Crystal & Space group & System & Functional & Remark & Result \\
\hline
ordered Cd0.5Zn0.5Te & No. 160 & sheared by +6.75% between the [1-100] and [0001] axes & HSE06 & - & calculated smallest direct gap 1.560 eV \\
InGa2N2As & No. 44 & (001) biaxial strain, ε = +0.75% & MACE-MPA-0 (machine-learned potential) & doubtful: it relaxed to a cell whose proportions differ from the given one's by over 8% & average volume per atom 16.5 Å^3/atom \\
full-Heusler MnCo2Sn & - & (001) biaxial strain, ε = +1.5% & r²SCAN & - & softest optical mode frequency at q = 0 (negative if unstable) 197.6 cm^-1 \\
intermetallic YTiMoIr2 & No. 119 & - & r²SCAN & - & density 10.66 g/cm³; average distance from each atom to its closest neighbor 2.673 Å; a 4.305 Å; lattice parameter c 10.38 Å; ⟨d⟩ from the Mo site to its 4 NNs 2.514 Å \\